Simulation summary

- two-atom system of uncharged Sr and Ta in free space, most stable electronic state found, E = 0 for the dissociated atoms: scalar-relativistic r2SCAN (remark: not checked against measurements) potential energy of interaction with the atoms 0.8 Å apart 575.5 eV, potential energy of interaction with the atoms 0.9 Å apart 356.7 eV, potential energy of interaction with the atoms 1 Å apart 224.9 eV
- two-atom system of uncharged Al and Se in free space, most stable electronic state found, E = 0 for the dissociated atoms: scalar-relativistic LDA (remark: not checked against measurements) potential energy of interaction with the atoms 0.2 Å apart 8410.3 eV, potential energy of interaction with the atoms 0.25 Å apart 5265.5 eV, potential energy of interaction with the atoms 0.3 Å apart 3435.2 eV, potential energy of interaction with the atoms 0.35 Å apart 2323.4 eV, potential energy of interaction with the atoms 0.4 Å apart 1633.3 eV, potential energy of interaction with the atoms 0.45 Å apart 1190.6 eV
- two-atom system of uncharged Li and Hf in free space, most stable electronic state found, E = 0 for the dissociated atoms: scalar-relativistic r2SCAN (remark: not checked against measurements) potential energy of interaction with the atoms 0.4 Å apart 679.4 eV, potential energy of interaction with the atoms 0.45 Å apart 487.6 eV, potential energy of interaction with the atoms 0.5 Å apart 356.4 eV, potential energy of interaction with the atoms 0.6 Å apart 201.3 eV
- two-atom system of uncharged Sn and Pt in free space, most stable electronic state found, E = 0 for the dissociated atoms: scalar-relativistic CCSD(T) (remark: not checked against measurements) potential energy of interaction with the atoms 0.9 Å apart 496.4 eV, potential energy of interaction with the atoms 1 Å apart 315.0 eV
- two-atom system of uncharged Be and As in free space, most stable electronic state found, E = 0 for the dissociated atoms: scalar-relativistic LDA (remark: not checked against measurements) potential energy of interaction with the atoms 0.35 Å apart 769.8 eV, potential energy of interaction with the atoms 0.4 Å apart 561.9 eV, potential energy of interaction with the atoms 0.45 Å apart 414.4 eV, potential energy of interaction with the atoms 0.5 Å apart 306.5 eV, potential energy of interaction with the atoms 0.6 Å apart 171.8 eV, potential energy of interaction with the atoms 0.7 Å apart 101.4 eV
- an isolated pair of neutral Ga and Nb atoms, lowest electronic state found, relative to the separate atoms: scalar-relativistic CCSD(T) (remark: not checked against measurements; less sure, as one determinant describes the pair poorly) potential energy of interaction with the atoms 1.5 Å apart 16.42 eV, potential energy of interaction with the atoms 1.6 Å apart 10.22 eV, potential energy of interaction with the atoms 1.8 Å apart 3.476 eV
- two-atom system of uncharged Y and Ag in free space, most stable electronic state found, E = 0 for the dissociated atoms: scalar-relativistic MP2 (remark: not checked against measurements) potential energy of interaction with the atoms 1.5 Å apart 21.95 eV, potential energy of interaction with the atoms 1.6 Å apart 14.11 eV, potential energy of interaction with the atoms 1.8 Å apart 5.467 eV, potential energy of interaction with the atoms 2 Å apart 1.358 eV, potential energy of interaction with the atoms 2.2 Å apart -0.616 eV, potential energy of interaction with the atoms 2.4 Å apart -1.520 eV
- two-atom system of uncharged Co and Sn in free space, most stable electronic state found, E = 0 for the dissociated atoms: scalar-relativistic LDA (remark: not checked against measurements) potential energy of interaction with the atoms 0.3 Å apart 8457.5 eV, potential energy of interaction with the atoms 0.35 Å apart 5697.2 eV, potential energy of interaction with the atoms 0.4 Å apart 3969.0 eV, potential energy of interaction with the atoms 0.45 Å apart 2863.3 eV, potential energy of interaction with the atoms 0.5 Å apart 2066.1 eV, potential energy of interaction with the atoms 0.6 Å apart 1090.4 eV
- an isolated pair of neutral Cs and Lu atoms, lowest electronic state found, relative to the separate atoms: scalar-relativistic PBE0 (remark: not checked against measurements) potential energy of interaction with the atoms 0.9 Å apart 467.6 eV, potential energy of interaction with the atoms 1 Å apart 302.9 eV, potential energy of interaction with the atoms 1.1 Å apart 200.7 eV, potential energy of interaction with the atoms 1.2 Å apart 135.8 eV, potential energy of interaction with the atoms 1.3 Å apart 93.90 eV, potential energy of interaction with the atoms 1.4 Å apart 65.21 eV
- two-atom system of uncharged Rh and Xe in free space, most stable electronic state found, E = 0 for the dissociated atoms: scalar-relativistic MP2 (remark: not checked against measurements) potential energy of interaction with the atoms 1.4 Å apart 46.64 eV, potential energy of interaction with the atoms 1.5 Å apart 29.81 eV, potential energy of interaction with the atoms 1.6 Å apart 18.93 eV, potential energy of interaction with the atoms 1.8 Å apart 7.179 eV, potential energy of interaction with the atoms 2 Å apart 1.865 eV, potential energy of interaction with the atoms 2.2 Å apart -0.169 eV
- an isolated pair of neutral Ba and La atoms, lowest electronic state found, relative to the separate atoms: scalar-relativistic r2SCAN (remark: not checked against measurements; r2SCAN's free La atom has a configuration that isn't the lowest in CCSD(T)) potential energy of interaction with the atoms 1.2 Å apart 165.8 eV, potential energy of interaction with the atoms 1.3 Å apart 118.7 eV, potential energy of interaction with the atoms 1.4 Å apart 85.03 eV, potential energy of interaction with the atoms 1.5 Å apart 60.15 eV, potential energy of interaction with the atoms 1.6 Å apart 41.82 eV, potential energy of interaction with the atoms 1.8 Å apart 19.72 eV
- an isolated pair of neutral Ar and Ag atoms, lowest electronic state found, relative to the separate atoms: scalar-relativistic ωB97M-V (remark: not checked against measurements) potential energy of interaction with the atoms 0.6 Å apart 888.9 eV, potential energy of interaction with the atoms 0.7 Å apart 531.4 eV, potential energy of interaction with the atoms 0.8 Å apart 315.0 eV, potential energy of interaction with the atoms 0.9 Å apart 192.6 eV, potential energy of interaction with the atoms 1 Å apart 122.5 eV, potential energy of interaction with the atoms 1.1 Å apart 80.38 eV